formula  symmetry  theory  result
YSc3In2P5N  C2/m  PBEsol  mass density 4.631 g/cm³; mean nearest-neighbour (NN) spacing 2.477 Å; a-axis length 11.86 Å; unit cell dimension b 5.338 Å; cell length c 7.480 Å; β (conventional cell) 109.5 degrees
CuGaW2O8  C2/c, no. 15  r²SCAN  mass density 8.068 g/cm³; mean nearest-neighbour (NN) spacing 1.884 Å; a-axis length 9.227 Å; unit cell dimension b 11.37 Å; cell length c 4.935 Å; β (conventional cell) 90.66 degrees
ordered CdZnSn0.5Ge0.5O4  Pmm2, no. 25  PBEsol  mass density 6.497 g/cm³; mean nearest-neighbour (NN) spacing 1.992 Å; a-axis length 3.192 Å; unit cell dimension b 6.115 Å; cell length c 8.838 Å; average bond length from Sn to its 6 closest atoms 2.103 Å
LuNbO4  P2/c, no. 13  PBE  mass density 7.722 g/cm³; mean nearest-neighbour (NN) spacing 1.967 Å; a-axis length 5.062 Å; unit cell dimension b 5.391 Å; cell length c 5.254 Å; β (conventional cell) 95.44 degrees